First-principles data

[RPBE] H₂O/Al(111), clean surface, coverage 0.91 per nm², intact: shortest adsorbate–surface O–Al distance = 2.26 Å
[vdW-DF2] N₂O adsorbed on a bare NiAl(110) slab, coverage 1.08 per nm², intact (remark: at best metastable, as a reacted form is lower in r2SCAN+rVV10): shortest adsorbate–surface O–Al distance = 1.83 Å
[rev-vdW-DF2] adsorbed PO on Al-terminated RuAl(100): shortest O-Al distance (adsorbate O, surface Al) = 1.99 Å, shortest P-Al distance (adsorbate P, surface Al) = 2.34 Å, shortest P-Ru distance (adsorbate P, surface Ru) = 2.80 Å, adsorbate O–P bond length = 1.76 Å
[r2SCAN+rVV10] tBuOH adsorbed on amorphous Al2O3 with 7.2 OH per nm², coverage 0.90 per nm², intact (remark: one small patch, and a learned potential made the glass; the surface is metastable, as it has a lower form): shortest adsorbate–surface O–Al distance = 1.99 Å, largest Δd(C-O) on adsorption = 0.034 Å, largest change in d(C–C) from the free to the adsorbed molecule = -0.010 Å